First-principles data

NbHTe2 [No. 194]; r²SCAN+rVV10; volumetric mass density: 6.91 g/cm³; formation energy with respect to competing phases: 6 meV per atom; E_coh: 4.08 eV/atom